First-principles data

## barium copper germanide Ba2CuGe3 (Fmmm), neutral copper on the germanium site (site 1 of 2), simulation box of 24 atoms
DFT (LDA) results
DOS within ~0.4 eV of E_F: 0.487 states/eV per atom

## zirconium tantalum platinum selenide ZrTa2Pt2Se10 (P-3m1)
OFR2 results
DOS within ~0.4 eV of E_F: 0.296 states/eV per atom

## Nb3Mo5CN7 (Pm), neutral C-on-N antisite (site 3 of 7), 32-atom cell
r2SCAN+D3(BJ)-ATM results
DOS within ~0.4 eV of E_F: 0.283 states/eV per atom

## Co2NiAl intermetallic (P4/mmm), gallium atom occupying an aluminum lattice site, 1/8 substitution
DFT (r2SCAN) results
DOS within ~0.4 eV of E_F: 0.710 states/eV per atom
spin polarisation near the Fermi level: -60.55 %
total magnetic moment per cell: 25.18 μ_B
highest spin moment of any atom: 1.700 μ_B

## TaPd (P4/nmm), Lu substituting for Pd, 1 in 16
optB88-vdW results
DOS within ~0.4 eV of E_F: 0.727 states/eV per atom

## cobalt monoboride (CoB) (I41/amd)
DFT (PBEsol) results
DOS within ~0.4 eV of E_F: 0.720 states/eV per atom

## NbMo5Pt2 (P-4m2), neutral Nb vacancy, 32-atom cell
hybrid DFT (HSE06) results
DOS within ~0.4 eV of E_F: 0.759 states/eV per atom

## Sr3Ir4Ga4 (I-42m), Si substituting for Ga, 1 in 12
hybrid DFT (HSE06) results
DOS within ~0.4 eV of E_F: 0.441 states/eV per atom

## CuIn2Sn2 intermetallic (C2/c), neutral copper vacancy, simulation box of 30 atoms
DFT (r2SCAN) results
DOS within ~0.4 eV of E_F: 0.412 states/eV per atom

## full-Heusler GaMnCo2, chromium atom occupying a manganese lattice site, 1/8 substitution
DFT (r2SCAN) results
DOS within ~0.4 eV of E_F: 0.805 states/eV per atom
spin polarisation near the Fermi level: 12.93 %
total magnetic moment per cell: 34.06 μ_B
highest spin moment of any atom: 3.072 μ_B

## HfTa2MoC3 (R3m), Ti substituting for Ta (site 1 of 2), 1 in 8
r2SCAN+SOC results
DOS within ~0.4 eV of E_F: 0.291 states/eV per atom

## ZrAgZn2 (P4/mmm), Al substituting for Zn, 1 in 16
r2SCAN+SOC results
DOS within ~0.4 eV of E_F: 0.510 states/eV per atom

## C16 CuAl2, lithium atom occupying an aluminum lattice site, dopant: Li, 25%
WC results
DOS within ~0.4 eV of E_F: 0.293 states/eV per atom

## Pt7Cu intermetallic (Fm-3m), hafnium atom occupying a copper lattice site, 1/4 substitution
DFT (LDA) results
remark: doubtful
DOS within ~0.4 eV of E_F: 1.063 states/eV per atom

## Sn3Ge5Si4 (Pm), boron atom occupying a silicon lattice site (next to 3 Ge and 1 Si), dopant: B, 25%
hybrid DFT (HSE06) results
DOS within ~0.4 eV of E_F: 0.155 states/eV per atom

## Mo3TaSe7Te (P1)
r2SCAN+D3(BJ)-ATM+SOC results
DOS within ~0.4 eV of E_F: 0.317 states/eV per atom